Formula	Space group	System	Method	Remark	Result
rutile TiO2 with 2 Al for Ti and 1 O vacancy in 8 formula units	-	lowest arrangement found, (110) film clamped to the lattice of MoO2, space group P1, the ideal rutile cell's axes a ≤ b	DFT (LDA)	not checked against measurements; the cell is polar, so this may be a frozen ferroelectric's response; undoped rutile TiO2 comes out much too soft; includes local shifts around the defects	point-charge polarization with formal ionic charges 9.8 μC cm⁻²
gas-phase ion-pair formation e⁻ + FeCp → Fe⁺ + Cp⁻ + e⁻	-	-	ωB97M-V//ωB97X-D3(BJ)	not checked against measurements; a ground state's spin is unsure	0 K thermochemical threshold energy 8.63 eV
TaN	P-6m2	free-standing 0.72 nm thick (0001) film, 5 atomic layers, both faces Ta-terminated, with 6.7 N atoms/nm² adsorbed in an ordered layer on the top face, 300 K, current along [1-100]	PBEsol + non-self-consistent spin-orbit coupling on rescaled r2SCAN geometries	not checked against measurements; for the clean film: functionals differ widely on its moments	ballistic conductance ratio G/G$_{clean}$ (same crystallographic direction) 0.824
low-density a-InGaZnO$_{4}$ (ρ = 4.75 g/cm³)	-	O atom (bonded to 1 In and 3 Zn; 3.64 Å from the defect) at an O vacancy holding one H (charge -1; as H on metal; the missing O was bonded to 2 In, 1 Ga and 1 Zn; nearest metals Zn at 2.1 Å, Ga at 2.2 Å, In at 2.6 Å, Ga at 3.2 Å and In at 3.2 Å)	HSE06 on r2SCAN geometries	such values missed their lab check; a learned potential made the glass; it may ionize in a larger cell; metals trap two of the electrons, and in HSE06 such forms are almost never as stable as charge +1; includes a lasting rearrangement of the glass	¹⁷O quadrupolar coupling constant C_Q -1.59 MHz
reaction HfCl(OH)$_{2}$(g) + e⁻ → Hf(OH)$_{2}$⁺(g) + Cl⁻(g) + e⁻	-	-	ωB97M-V//ωB97X-D3(BJ)	not checked against measurements	0 K thermochemical threshold energy 8.11 eV
Lu-substituted wurtzite GaN (8.33% cation-site substitution)	-	(0001) film, ε$_{xx}$ = ε$_{yy}$ = +2%, single SQS cell (Ga$_{44}$Lu$_{4}$N$_{48}$)	r2SCAN+rVV10	-	mean Born effective charge of Ga, ⊥ c 2.68 e; Z*$_{33}$(Ga), mean, with axis 3 along c 2.79 e; mean Born effective charge of Lu, ⊥ c 2.78 e; Z*$_{33}$(Lu), mean, with axis 3 along c 3.30 e; mean Born effective charge of N, ⊥ c -2.69 e; Z*$_{33}$(N), mean, with axis 3 along c -2.83 e
clean (001) surface of monoclinic HfO$_{2}$	-	ordered monolayer of the phosphonic acid C11H25O3P (R-PO(OH)2 → RPO3H* + H*, R = undecyl, H* on a surface anion), Γ = 2.53 molecules nm⁻², 2/cell	optB88-vdW on rev-vdW-DF2 geometries	not checked against measurements; protons moved, so the layer isn't quite the equation's product; includes a rearrangement of the surface	per-molecule reaction energy ΔE$_{r}$ (from the uncoated surface and gaseous reactant, ΔE$_{r}$ < 0 favorable) -4.97 eV
Si$_{2}$Cl$_{6}$ on an otherwise clean Ta(110) surface	-	molecular adsorption, coverage 0.81 nm⁻²	r2SCAN+rVV10	at best metastable, as a reacted form is lower in r2SCAN+rVV10	shortest bond from adsorbate Cl to surface Ta 2.83 Å; largest change in Si-Cl bond length on adsorption 0.044 Å; largest change in Si-Si bond length on adsorption 0.036 Å
isolated system of one neutral tellurium atom and one neutral tungsten atom	-	lowest state found, E(AB) − E(A) − E(B)	scalar-relativistic LDA	not checked against measurements	interaction energy at a separation of 0.4 Å 8336.2 eV; interaction energy at a separation of 0.45 Å 5757.7 eV; interaction energy at a separation of 0.5 Å 4109.0 eV; interaction energy at a separation of 0.6 Å 2244.5 eV; interaction energy at a separation of 0.7 Å 1281.1 eV; interaction energy at a separation of 0.8 Å 754.4 eV
BAs	#216	screw-oriented perfect dislocation, b = 1/2⟨110⟩, line direction ⟨110⟩, lowest-energy core found, periodic dislocation dipole, core separation 17 Å	DFT (r2SCAN)	not checked against measurements; a split core, whose energy depends on the cell; the lowest core is split in two, so its energy depends on the cell	E$_{c}$ at r$_{0}$ = b 0.591 eV/Å; E/L (core + elastic) 1.374 eV/Å
KCu$_{4}$Se$_{3}$	#123	after r2SCAN structural relaxation	DFT (PBEsol)	-	Fermi velocity averaged over the Fermi surface 3.43 ×10⁵ m/s
W adatom on free-standing 1L 1H-WSe$_{2}$ with one top-face Se atom exchanged for O	-	-	RPBE on r2SCAN+rVV10 geometries	not checked against measurements; the top is a crossing of two electronic states; a trap on the path costs more to leave; from below, a trap on the path costs more to leave; assumes that the spin changes freely	through-sheet diffusion barrier from above, starting at the landing site 1.23 eV; permeation barrier through the sheet from the lower side, relative to the adsorption site where the atom lands 0.10 eV
CpH adsorbed on Si-terminated CoSi2(111)	-	-	optB88-vdW//rev-vdW-DF2	the same calculation in rev-vdW-DF2 missed its lab check on binding energies	Gibbs adsorption energy within the harmonic approximation at 200 °C and 10 Pa 0.48 eV; Gibbs adsorption energy within the harmonic approximation at 300 °C and 10 Pa 0.78 eV; Gibbs adsorption energy within the harmonic approximation at 400 °C and 10 Pa 1.06 eV
AuAl	P21/m	interstitial Au, in an open site, not as a dumbbell, lowest such form found, cell with β = 92°	PBEsol + dilute-defect thermodynamics with r2SCAN vibrations	not checked against measurements	log10 c$_{eq}$ (per lattice site) at 400 °C, stoichiometric composition -10.6; log10 c$_{eq}$ (per lattice site) at 400 °C, Al-rich by 0.2 at.% -12.6; log10 c$_{eq}$ (per lattice site) at 400 °C, Au-rich by 0.2 at.% -8.5
w-AlN with mutually compensating cation and nitrogen vacancies (4.17% and 4.17% of the respective sublattices)	-	no applied stress, Al$_{46}$N$_{46}$ supercell, polarity inversion in 48 f.u. via the lowest-energy unconstrained route found	DFT (PBEsol)	not checked against measurements	transition-state energy for polarization switching, relative to the initial polar state 52.0 meV per formula unit
bixbyite Y$_{2}$O$_{3}$	-	missing O atom paired with a N-on-O substitution, most stable geometry for each charge state	DD-r2SCAN	its two charges lie on unlike sites or axes; not checked against measurements	acceptor ionization energy (1−/0) 5.34 eV; pressure coefficient of the energy separation from the VBM up to the (0/-1) level 10 meV/GPa; shift per unit pressure of the (0/-1) trap depth measured from the conduction band edge, E$_{C}$ − E$_{T}$ 19 meV/GPa